Calculated properties

| Formula | Symmetry | Case | Theory | Remark | Result |
|---|---|---|---|---|---|
| Ta2AlC | P63/mmc | Ir migration by the interstitial mechanism | DFT (r2SCAN) | - | μ(Ir) in the lowest-energy state 0 Bohr magnetons; ground-state relaxation volume 14.5 Å^3; d$_{min}$(Ir-Al) in the lowest-energy configuration 2.28 Å; d$_{min}$(Ir-Ta) in the lowest-energy configuration 2.84 Å |
| borosilicate glass Si-O scission by H$_{2}$PO$_{4}$⁻ (aqueous, cluster model Si(OH)$_{3}$-OB(OH)$_{2}$) | - | 3 further explicit waters, etchant at 1 mol/L, associative path | ωB97M-V/SMD//B3LYP-D4 | this method missed its lab check | largest free energy barrier at 25 °C measured from the reactants or any preceding minimum 52.8 kJ mol⁻¹; log₁₀(k$_{TST}$/s⁻¹) per bond (25 °C, [etchant] = 1 M) 3.5; dilute-limit log k at 25 °C (k = second-order Eyring rate constant per bond in M⁻¹ s⁻¹) 3.5 |
| amorphous InGaZnO$_{4}$ surface carrying 6.9 × 10¹⁴ OH/cm² | - | band of the Zn-O stretch of O bonded to Ga, In and Zn (mixed with the In-O stretch of O bonded to Ga, In and Zn; skeletal bend at Ga bonded to five O; one mode per cell) at the reacting site after the step O-H* + ZnEt2 → O-ZnEt* + C2H6, 1.2 nm² cell | DFT (PBEsol) | not checked against measurements; one small patch, and a learned potential made the glass; the product may have lower forms; rough, from few k-points | infrared intensity per cell, sum of the two in-plane polarizations 140 km/mol |
| amorphous In-Zn oxide (In:Zn = 1:1) | - | O atom (bonded to 1 In and 3 Zn; 3.17 Å from the defect) at an O vacancy (charge 0; the missing O was bonded to 1 In and 3 Zn; nearest metals In at 1.9 Å, Zn at 2.0 Å, Zn at 2.3 Å, Zn at 2.4 Å and In at 2.9 Å) | DFT (r2SCAN) | not checked against measurements; a learned potential made the glass; it may ionize in a larger cell; with the core hole its sign may differ | initial-state O 1s core-level binding energy shift relative to the O average in the defect-free film -0.19 eV; initial-state chemical shift of the O 1s XPS binding energy from the same atom's defect-free value 0.10 eV |
| Mg$_{3}$CdTe$_{4}$ | P$\bar{4}$3m | point defect Ta$_{\mathrm{Cd}}$, an ordered alloy | DD-RSH-CAM | - | photoluminescence linewidth at 300 K for recombination of a valence-band hole with the defect in charge state 0 0.28 eV |
| Br-passivated 2×1 Si(100) surface with each dimer atom capped by a single Br | - | one impact of a neutral 75 eV Ar atom, incident along the normal, aimed at a point 0.1 Å from the highest Si atom, on a line that passes 0.77 Å from Br 2.1 Å above the top and 0.10 Å from Si at the top, slab at 0 K | r2SCAN+rVV10 on r2SCAN geometries | not checked against measurements; not converged with the k-mesh; a longer run might end differently; one trajectory, not a mean | energy of the relaxed post-impact slab and all outgoing species at rest, relative to the initial slab plus the isolated projectile 14.68 eV |
| CH$_{2}$OH* on Mo(110) at an EtCp precoverage of 2.3 nm⁻² | - | 1.75 nm² cell | optB88-vdW//rev-vdW-DF2 | the same calculation in rev-vdW-DF2 missed its lab check on clean surfaces; the clean surface's cell may differ in width | ΔΔE_ads vs. clean surface (positive = weaker binding) 0.32 eV |
| α-quartz silica | P3$_{2}$21 | As$_{\mathrm{Si}}$-Zr$_{\mathrm{Si}}$ pair, net spin 1 μB at charge 0 and 0 μB at charge -1 | HISS | one charge is never the lowest (negative U); such values missed their lab check | relaxation energy in charge state 0, from the equilibrium geometry of charge state -1 1.94 eV; S$_{HR}$ in charge state 0, from the geometry of charge state -1 80; effective vibrational quantum ħΩ at charge 0 along the generalized coordinate Q between charge states 0 and -1 21 meV; relaxation energy in charge state -1, from the equilibrium geometry of charge state 0 2.33 eV; S$_{HR}$ in charge state -1, from the geometry of charge state 0 93; effective vibrational quantum ħΩ at charge -1 along the generalized coordinate Q between charge states 0 and -1 22 meV |